Computed values

When Co₇Pt (space group Fm3̄m) is calculated with DFT (r2SCAN), the magnetic moment is 1.73 μB per atom.
When Y₃GaO₆ (space group Cmc2₁) is calculated with r2SCAN+rVV10, the theoretical density is 5.45 g/cm3, the energy above the lowest-energy combination of other phases is 0 meV atom⁻¹ and the cohesive energy (E_coh) is 6.80 eV/atom.
When the (010) surface of KBiO2 (space group C2/c) is calculated with r2SCAN+rVV10, the valence band maximum below the vacuum level is 4.00 eV.
When Ni2Pt3 (space group I4/mmm) is calculated with DFT (r2SCAN), the magnetic moment is 0.60 μB per atom.
When Sc3GaO6 (space group R-3) is calculated with hybrid DFT (HSE06), the HSE06 Fermi surface complexity factor for electrons is 2.3, the HSE06 electron effective mass along the lightest direction is 2.88 m₀, the HSE06 conduction-band effective mass in the heavy-mass direction is 3.19 m₀, the minimum same-k energy spacing from the lowest conduction band to the next near the conduction band minimum in HSE06 is 0.15 eV, the assured electron complexity factor (HSE06) is 2.3 and the assured electron density-of-states effective mass (HSE06) is 4.35 m₀.
When the (211) surface of Pr2Pd2Ag (space group P4/mbm) is calculated with DFT (r2SCAN), the electron work function is 3.12 eV.
We ran DFT (r2SCAN) on a (011̄2)-oriented AcHf₂N₃ surface (space group P3̄m1) and found that its E_surf is 1.20 J/m2.
When a (201)-oriented HfIn surface (space group P4/mmm) is calculated with r2SCAN+rVV10, the E_surf is 1.78 J/m2.
We ran G0W0 with spin-orbit coupling on Mg₁₅In₈SnP₈N₃₂ (space group P1) and found that its computed band-gap energy is 2.05 eV.
When a (001) slab of Ni₂O(PO₄) (space group I4₁/amd) is calculated with DFT (r2SCAN), the *H₂O adsorption energy ΔE from r2SCAN is -1.11 eV, the *NH₃ adsorption energy ΔE from r2SCAN is -1.36 eV and the adsorption energy of H₂O relative to that of NH₃ at the r²SCAN level is 0.259 eV.
We ran hybrid DFT (HSE06) on Li₂CdTiO₄ (space group I4̄2m) and found that its computed band-gap energy is 4.53 eV.
We ran r2SCAN, against HSE06's band edges on P_S in Sc₂S₃ (space group Fddd) and found that its donor ionization energy ΔE_D from the conduction band edge is 1.14 eV, its acceptor level above the VBM is 0.91 eV and its depth of the defect's deepest level from the nearer band edge is 0.91 eV.